Simulation summary

With r2SCAN+U, we obtain for K3CuO2 (Pnnm) a total magnetic moment per atom of 0.00 μ_B/atom. With DFT-PBEsol, we obtain for Ca4In2N (I41/amd) a total magnetic moment per atom of 0.00 μ_B/atom. Calculations on AlSbB$_{2}$O$_{6}$ (C2/c, monoclinic) with rev-vdW-DF2 yield a total magnetic moment per atom of 0.00 μ_B/atom. With DFT-r2SCAN, we obtain for Y$_{2}$Zn$_{16}$In (R3m, rhombohedral) a total magnetic moment per atom of 0.00 μ_B/atom.